First-principles data

Q: What does DFT-r2SCAN give for a BaAl2Si2(001) slab (Pnma, orthorhombic)?
A: The adsorption energy of intact NH3 (r²SCAN) is -0.68 eV.

Task: estimate the DFT-r2SCAN result for a Ba2MnZn2As2O2(105) slab (I4/mmm, tetragonal).
Answer: adsorption energy of intact NH3 (r²SCAN) -0.66 eV

Task: estimate the DFT-r2SCAN result for a Ti2CN(10-14) slab (R-3m, rhombohedral).
Answer: adsorption energy of intact NH3 (r²SCAN) -0.69 eV

Q: What does DFT-r2SCAN give for the (100) surface of NdMn4Al8 (I4/mmm)?
A: The adsorption energy of intact NH3 (r²SCAN) is -0.95 eV.

Q: What does DFT-r2SCAN give for a FeB-type LaCu(101) slab?
A: The adsorption energy of intact NH3 (r²SCAN) is -0.72 eV.

Task: estimate the DFT-r2SCAN result for the (110) surface of BaCuGa (P213).
Answer: adsorption energy of intact NH3 (r²SCAN) -0.65 eV

Q: What does DFT-r2SCAN give for a CaCo2Ga3(100) slab (Cmcm, orthorhombic)?
A: The adsorption energy of intact NH3 (r²SCAN) is -0.84 eV.

Task: estimate the DFT-r2SCAN result for the (0001) surface of MgTi3Co4 (R-3m).
Answer: adsorption energy of intact NH3 (r²SCAN) -1.16 eV

Q: What does DFT-r2SCAN give for the (10-10) surface of Cu2GaAlO4 (P-3m1)?
A: The adsorption energy of intact NH3 (r²SCAN) is -1.05 eV.

Task: estimate the DFT-r2SCAN result for the (0001) surface of Ti4ZnN2 (P63/mmc).
Answer: adsorption energy of intact NH3 (r²SCAN) -0.88 eV

Task: estimate the DFT-r2SCAN result for the (0001) surface of HoNbB4 (P6/mmm).
Answer: adsorption energy of intact NH3 (r²SCAN) -1.09 eV

Q: What does DFT-r2SCAN give for the (010) surface of Ca2LaHg3 (Cmmm)?
A: The adsorption energy of intact NH3 (r²SCAN) is -0.78 eV.

Task: estimate the DFT-r2SCAN result for a UFeGa5(001) slab (P4/mmm, tetragonal).
Answer: adsorption energy of intact NH3 (r²SCAN) -0.86 eV

Q: What does DFT-r2SCAN give for a manganese gallium nitride(100) slab (Pm-3m, cubic)?
A: The adsorption energy of intact NH3 (r²SCAN) is -0.97 eV.

Q: What does DFT-r2SCAN give for a NbSi(010) slab (Cmcm, orthorhombic)?
A: The adsorption energy of intact NH3 (r²SCAN) is -0.96 eV.

Task: estimate the DFT-r2SCAN result for the (100) surface of CuZr2S4 (Fd-3m).
Answer: adsorption energy of intact NH3 (r²SCAN) -1.12 eV